Q: What does LAK on r²SCAN geometries give for a Zn atom (neighbours O at 1.90, 1.94 and 2.06 Å; H at 1.62 Å; nearest metal Ga at 2.99 Å; 1.62 Å from the defect) at interstitial H (charge 0; as H on metal; nearest metals Zn at 1.6 Å, In at 2.2 Å, Ga at 2.5 Å, Ga at 3.1 Å and Ga at 3.2 Å) in amorphous 1:3:2 indium-gallium-zinc oxide (remark: a learned potential made the glass; the structure isn't a minimum in HSE06; this form is never the stable one in HSE06)?
A: The s-projected atomic spin population (PAW sphere) is 0.005 electrons, the p-electron spin moment of the atom within its PAW sphere is 0.013 electrons and the l = 2 spin population in the atom's PAW augmentation sphere is 0.026 electrons.

Task: estimate the LAK on r²SCAN geometries result for an O atom (neighbours Ga at 1.82 Å (which has 4 O), Ga at 1.97 Å (6 O), Ga at 2.01 Å (4 O); 2.64 Å from the defect) at an O vacancy (charge +1; the missing O was bonded to 3 Ga; nearest metals Ga at 1.9 Å, Ga at 2.1 Å, Ga at 2.2 Å, Zn at 2.9 Å and Ga at 3.0 Å) in amorphous Ga-Zn oxide (Ga:Zn = 5:1) (remark: a learned potential made the glass; it may ionize in a larger cell; this form is never the stable one in HSE06).
Answer: s-projected atomic spin population (PAW sphere) 0.010 electrons and p-electron spin moment of the atom within its PAW sphere 0.047 electrons

Q: What does r²SCAN give for a Ga atom (neighbours O at 1.84, 1.84, 1.86 and 1.89 Å; nearest metal Ga at 3.04 Å; 4.73 Å from the defect) at an O vacancy (charge +1; the missing O was bonded to 2 Ga and 1 Zn; nearest metals Ga at 1.9 Å, Ga at 1.9 Å, Ga at 3.5 Å, Ga at 3.6 Å and Zn at 3.6 Å) in amorphous Ga-Zn oxide (Ga:Zn = 1:1) (remark: a learned potential made the glass; the structure isn't a minimum in HSE06; this form is never the stable one in HSE06)?
A: The s-projected atomic spin population (PAW sphere) is 0.003 electrons, the p-electron spin moment of the atom within its PAW sphere is 0.004 electrons and the l = 2 spin population in the atom's PAW augmentation sphere is 0.002 electrons.

Q: What does r²SCAN give for a Ga atom (neighbours O at 1.83, 1.83, 1.84 and 1.85 Å; nearest metal In at 3.04 Å; 4.77 Å from the defect) at an O vacancy (charge +1; the missing O was bonded to 1 Ga and 2 Zn; nearest metals Ga at 1.6 Å, Zn at 1.9 Å, Ga at 3.0 Å, Zn at 3.2 Å and Ga at 3.7 Å) in low-density amorphous structure of InGaZnO4 at 5.53 grams per cubic centimetre (remark: a learned potential made the glass; this form is never the stable one in HSE06)?
A: The s-projected atomic spin population (PAW sphere) is 0.001 electrons, the p-electron spin moment of the atom within its PAW sphere is 0.001 electrons and the l = 2 spin population in the atom's PAW augmentation sphere is 0.001 electrons.

Q: What does HSE06 on r²SCAN geometries give for a Zn atom (neighbours O at 1.90, 1.97 and 1.99 Å; nearest metal Zn at 2.90 Å; 1.99 Å from the defect) with the most spin in its sphere at an O vacancy (charge +1; the missing O was bonded to 4 Zn; nearest metals Zn at 2.0 Å, Zn at 2.0 Å, Zn at 2.1 Å, Zn at 2.2 Å and Zn at 2.8 Å) in amorphous Ga-Zn mixed oxide with a molar Ga-to-Zn ratio of 1:5 (remark: a learned potential made the glass; it may ionize in a larger cell; this form is never the stable one in HSE06)?
A: The s-projected atomic spin population (PAW sphere) is 0.034 electrons, the p-electron spin moment of the atom within its PAW sphere is 0.027 electrons and the l = 2 spin population in the atom's PAW augmentation sphere is 0.006 electrons.

Q: What does LAK on r²SCAN geometries give for an O atom (neighbours Ga at 1.89 Å (which has 4 O), Ga at 1.94 Å (3 O), In at 2.23 Å (5 O), In at 2.24 Å (6 O); 2.74 Å from the defect) at an O vacancy (charge +1; the missing O was bonded to 3 Ga; nearest metals Ga at 1.8 Å, Ga at 2.3 Å, Ga at 2.7 Å, Ga at 2.9 Å and Ga at 3.0 Å) in amorphous In-Ga mixed oxide with a molar In-to-Ga ratio of 1:2 (remark: a learned potential made the glass; it may ionize in a larger cell; this form is never the stable one in HSE06)?
A: The s-projected atomic spin population (PAW sphere) is 0.007 electrons and the p-electron spin moment of the atom within its PAW sphere is 0.041 electrons.

Task: estimate the r²SCAN result for an In atom (neighbours O at 2.10, 2.11, 2.12, 2.13 and 2.16 Å; H at 2.09 Å; nearest metal Zn at 3.10 Å; 2.09 Å from the defect) at interstitial H (charge 0; as H on metal; nearest metals Zn at 1.7 Å, In at 2.1 Å, Zn at 2.4 Å, Zn at 2.9 Å and In at 3.0 Å) in amorphous In-Zn mixed oxide with a molar In-to-Zn ratio of 1:1 (remark: a learned potential made the glass; the structure isn't a minimum in HSE06; this form is never the stable one in HSE06).
Answer: s-projected atomic spin population (PAW sphere) -0.007 electrons, p-electron spin moment of the atom within its PAW sphere 0.000 electrons and l = 2 spin population in the atom's PAW augmentation sphere 0.015 electrons

Q: What does r²SCAN give for a Ga atom (neighbours O at 1.82, 1.82, 1.89 and 2.02 Å; nearest metal Zn at 2.84 Å; 4.64 Å from the defect) at an O vacancy holding one H (charge 0; as H on metal; the missing O was bonded to 2 Ga and 1 Zn; nearest metals Ga at 1.8 Å, Ga at 2.1 Å, Zn at 2.4 Å, Ga at 3.6 Å and Ga at 3.6 Å) in amorphous Ga-Zn mixed oxide with a molar Ga-to-Zn ratio of 2:1 (remark: a learned potential made the glass; it may ionize in a larger cell; this form is never the stable one in HSE06)?
A: The s-projected atomic spin population (PAW sphere) is 0.010 electrons, the p-electron spin moment of the atom within its PAW sphere is 0.004 electrons and the l = 2 spin population in the atom's PAW augmentation sphere is 0.000 electrons.

Task: estimate the HSE06 on r²SCAN geometries result for an H atom (neighbours Ga at 1.67 Å (which has 3 O), In at 2.09 Å (4 O), In at 2.43 Å (5 O); nearest O at 2.52 and 2.60 Å) at an O vacancy holding one H (charge 0; as H on metal; the missing O was bonded to 3 In and 1 Ga; nearest metals In at 2.0 Å, Ga at 2.1 Å, In at 2.2 Å, In at 2.3 Å and Zn at 3.2 Å) in amorphous 3:1:2 indium-gallium-zinc oxide (remark: a learned potential made the glass; it may ionize in a larger cell; this form is never the stable one in HSE06).
Answer: s-projected atomic spin population (PAW sphere) 0.025 electrons

Q: What does LAK on r²SCAN geometries give for an O atom (neighbours Ga at 1.85 Å (which has 3 O), Ga at 1.97 Å (6 O), Zn at 2.02 Å (4 O), Zn at 2.12 Å (4 O); 3.33 Å from the defect) at an O vacancy holding one H (charge 0; as H on metal; the missing O was bonded to 2 Ga and 1 Zn; nearest metals Zn at 1.9 Å, Ga at 2.0 Å, Ga at 2.0 Å, Zn at 2.5 Å and Ga at 3.3 Å) in amorphous Ga-Zn oxide (Ga:Zn = 1:2) (remark: a learned potential made the glass; it may ionize in a larger cell; this form is never the stable one in HSE06)?
A: The s-projected atomic spin population (PAW sphere) is 0.005 electrons and the p-electron spin moment of the atom within its PAW sphere is 0.047 electrons.

Task: estimate the LAK on r²SCAN geometries result for an In atom (neighbours O at 2.11, 2.13, 2.17, 2.22 and 2.24 Å; nearest metal Ga at 3.10 Å; 4.09 Å from the defect) at an O vacancy (charge +1; the missing O was bonded to 2 In and 2 Ga; nearest metals In at 1.8 Å, Ga at 2.0 Å, In at 2.3 Å, Ga at 2.8 Å and Ga at 3.4 Å) in amorphous In-Ga mixed oxide with a molar In-to-Ga ratio of 2:1 (remark: a learned potential made the glass; it may ionize in a larger cell; this form is never the stable one in HSE06).
Answer: s-projected atomic spin population (PAW sphere) 0.006 electrons, p-electron spin moment of the atom within its PAW sphere 0.001 electrons and l = 2 spin population in the atom's PAW augmentation sphere 0.000 electrons

Task: estimate the LAK on r²SCAN geometries result for an O atom (neighbours Ga at 1.84 Å (which has 4 O), Ga at 1.86 Å (4 O), Zn at 2.08 Å (5 O); 2.91 Å from the defect) at an O vacancy (charge +1; the missing O was bonded to 3 Ga and 1 Zn; nearest metals Ga at 1.7 Å, Ga at 2.0 Å, Ga at 2.4 Å, Zn at 2.6 Å and Ga at 3.6 Å) in amorphous 1:4:1 indium-gallium-zinc oxide (remark: a learned potential made the glass; this form is never the stable one in HSE06).
Answer: s-projected atomic spin population (PAW sphere) 0.004 electrons and p-electron spin moment of the atom within its PAW sphere 0.054 electrons

Task: estimate the HSE06 on r²SCAN geometries result for an In atom (neighbours O at 2.03, 2.13, 2.17, 2.22 and 2.35 Å; nearest metal Zn at 2.85 Å; 4.92 Å from the defect) at an O vacancy (charge +1; the missing O was bonded to 2 In and 2 Zn; nearest metals In at 2.0 Å, Zn at 2.1 Å, In at 2.2 Å, Zn at 2.9 Å and Zn at 3.5 Å) in amorphous In-Zn mixed oxide with a molar In-to-Zn ratio of 1:2 (remark: a learned potential made the glass; it may ionize in a larger cell; this form is never the stable one in HSE06).
Answer: s-projected atomic spin population (PAW sphere) 0.003 electrons, p-electron spin moment of the atom within its PAW sphere 0.001 electrons and l = 2 spin population in the atom's PAW augmentation sphere 0.001 electrons

Q: What does LAK on r²SCAN geometries give for an O atom (neighbours Ga at 1.83 Å (which has 3 O), Zn at 1.97 Å (4 O), Zn at 2.01 Å (4 O), Zn at 2.22 Å (4 O); 3.1 Å from the defect) at an O vacancy (charge +1; the missing O was bonded to 1 Ga and 3 Zn; nearest metals Zn at 1.8 Å, Ga at 1.8 Å, Zn at 2.4 Å, Zn at 2.7 Å and Zn at 3.3 Å) in amorphous 1:3:6 indium-gallium-zinc oxide (remark: a learned potential made the glass; this form is never the stable one in HSE06)?
A: The s-projected atomic spin population (PAW sphere) is 0.004 electrons and the p-electron spin moment of the atom within its PAW sphere is 0.065 electrons.

Q: What does HSE06 on r²SCAN geometries give for an O atom (neighbours In at 2.05 Å (which has 5 O), In at 2.20 Å (5 O), In at 2.23 Å (6 O); 2.36 Å from the defect) at an O vacancy (charge +1; the missing O was bonded to 3 In; nearest metals In at 1.9 Å, In at 2.0 Å, In at 2.1 Å, In at 3.5 Å and In at 3.8 Å) in amorphous In-Zn mixed oxide with a molar In-to-Zn ratio of 5:1 (remark: a learned potential made the glass; it may ionize in a larger cell; this form is never the stable one in HSE06)?
A: The s-projected atomic spin population (PAW sphere) is 0.007 electrons and the p-electron spin moment of the atom within its PAW sphere is 0.033 electrons.

Task: estimate the r²SCAN result for an In atom (neighbours O at 2.05, 2.13, 2.17, 2.26 and 2.29 Å; nearest metal Zn at 3.09 Å; 4.66 Å from the defect) at an O vacancy (charge +1; the missing O was bonded to 3 In and 1 Ga; nearest metals In at 1.9 Å, In at 2.3 Å, In at 2.5 Å, Ga at 2.8 Å and In at 3.8 Å) in amorphous 3:2:1 indium-gallium-zinc oxide (remark: a learned potential made the glass; it may ionize in a larger cell; this form is never the stable one in HSE06).
Answer: s-projected atomic spin population (PAW sphere) 0.009 electrons, p-electron spin moment of the atom within its PAW sphere 0.003 electrons and l = 2 spin population in the atom's PAW augmentation sphere 0.000 electrons